Computed values

Within PBE0, BaSrSnO<sub>4</sub> (Cmc2<sub>1</sub>) (remark: doubtful: it includes the strain energy of another functional's geometry) is found to have a formation energy referenced to the Cmce phases of Sr<sub>2</sub>SnO<sub>4</sub> and Ba<sub>2</sub>SnO<sub>4</sub> of 15.46 meV per atom.